We ran TASK on hydrogen interstitial close to the amorphous Al₂O₃/amorphous Si₃N₄ interface (site in a-Si₃N₄ at 2.4 Å from interface no. 2, bound to 1 N in the +1 state and to 1 Si in the -1 state) (remark: one site in one model; a metastable level in HSE06; not converged with the cell's size; its depth differs with its charge; the same calculation in HSE06 missed its lab check) and found that its transition level above valence band of amorphous Si3N4 (+1/0) is 3.89 eV. We ran HSE06 on an N vacancy near the interface of SiO2 on Si3N4 (model 2) (at a depth of 6.3 Å in amorphous Si₃N₄ from interface 2, 3-fold coordinated by Si) (remark: one site in one model; this method missed its lab check) and found that its transition level above valence band of amorphous Si3N4 (+2/+1) is 1.12 eV, its transition level below conduction band of amorphous Si3N4 (+2/+1) is 3.33 eV, its transition level above valence band of amorphous SiO2 (+2/+1) is 3.73 eV, its transition level below conduction band of amorphous SiO2 (+2/+1) is 3.75 eV, its transition level above valence band of amorphous Si3N4 (+1/0) is 1.52 eV and its transition level below conduction band of amorphous Si3N4 (+1/0) is 2.93 eV. When an Al vacancy near the Si₃N₄/polar-Al₀.₂₅Ga₀.₇₅N interfaces (interface 1 (Si₃N₄ against metal-polar (0001) Al₀.₂₅Ga₀.₇₅N), 5.8 Å into Al₀.₂₅Ga₀.₇₅N, bonded to 4 N) is calculated with HSE06 (remark: one site in one model; this method missed its lab check), the transition level above valence band of amorphous Si3N4 (-1/-2) is 0.82 eV and the transition level below conduction band of amorphous Si3N4 (-1/-2) is 3.62 eV.